Calculated properties

According to PBE0-D3(BJ)//ωB97X-D3(BJ), the gas-phase ligand exchange SiH(CH3)3 + Zn(C2H5)2 → Si(CH2CH3)(CH3)3 + ZnH(C2H5) (remark: not checked against measurements) has a reaction enthalpy at 298 K of -27.6 kJ/mol.

According to CCSD(T)//PBE0-D3(BJ), the gas-phase reaction SiH3N(CH3)2 → HN(CH3)2 + SiH2 (remark: not checked against measurements) has a reaction enthalpy at 298 K of 271.5 kJ/mol.

At the CCSD(T)//PBE0-D3(BJ) level, the gas-phase reaction Si(NMe2)3(OMe) → SiH(NMe2)3 + HCHO (remark: not checked against measurements) shows a reaction enthalpy at 298 K of 204.2 kJ/mol.

According to rev-vdW-DF2//PBE0-D3(BJ), the gas-phase reaction CH3C(CH3)O → CH3C(CH2)O + H (remark: not checked against measurements) has a reaction enthalpy at 298 K of 396.4 kJ/mol.

At the PW6B95-D3(BJ)//ωB97X-D3(BJ) level, the gas-phase oxidative addition Pt(acac)2 + NH3 → PtH(acac)2(NH2) (acac: acetylacetonate) (remark: the same calculation in ωB97M-V missed its lab check on transition metals' reaction enthalpies; a species has a lower, rearranged form) shows a reaction enthalpy at 298 K of 104.0 kJ/mol.

At the PW6B95-D3(BJ)//ωB97X-D3(BJ) level, the gas-phase oxidative-addition pathway from RhCl(PF3)2 + CH3OH to RhH(CH3O)Cl(PF3)2 (remark: the same calculation in ωB97M-V missed its lab check on transition metals' reaction enthalpies; a species has a lower, rearranged form) shows a reaction enthalpy at 298 K of 26.4 kJ/mol.

According to r2SCAN-D4//ωB97X-D3(BJ), VCl4 + SiH3 → VCl3 + SiH3Cl (abstraction, gas phase) (remark: the same calculation in ωB97M-V missed its lab check on transition metals' reaction enthalpies) has a reaction enthalpy at 298 K of -112.5 kJ/mol.

According to RPBE//PBE0-D3(BJ), the gas-phase reaction HiPr-amd → CH3CH(CH3)NC(CH3)NC(CH3)CH3 + H2 (HiPr-amd: N,N'-diisopropylacetamidine) (remark: not checked against measurements) has a reaction enthalpy at 298 K of 72.1 kJ/mol.